First-principles data

crystal & case & functional & length of the new Ga-F bond in the product [Å] \\
\hline
clean (110) facet of GaAs & etch step *GaF2 + HF(g) → *GaF2-F + H (on 1 As), where F is shared with Ga (HF splitting its H-F bond; once the site has reacted with 2 HF), 1.35 nm² cell & r2SCAN+rVV10 & 1.94 \\